First-principles data

BaZrSe3 [C2/m], no spin by r2SCANh → volume 29 Å³/atom
BeB$_{2}$C$_{2}$ [Cc, #9] by hybrid DFT (HSE06) → calculated band gap 2.2 eV
SrMn3Sb2O9 [P63/mcm] by r2SCAN+U → shear modulus 49 GPa, Young's modulus 131 GPa
Li2Ca9Ni2Pd5N4 [Pmm2] by DFT (r2SCAN) → volume 18 Å³/atom
rhombohedral double perovskite Sr$_{2}$CrOsO$_{6}$ by DFT (r2SCAN) → density 7.19 g/cm³, energy above competing phases -76 meV/atom, cohesive energy 5.65 eV/atom
VAu$_{5}$BeSb$_{3}$ [Pmma, #51] by r2SCAN+rVV10 → net magnetic moment 0.0 μB/atom
AgTiNbO5 [P21/c] by DFT (r2SCAN) → formation energy -2.5 eV/atom
MnFeCo [I4mm, #107] by DFT (r2SCAN) → largest atomic moment 3.43 μB, magnetisation 2.52 T, size of the spin polarisation at Fermi level 58 %, lead of parallel spins over the best other order 34 meV per magnetic atom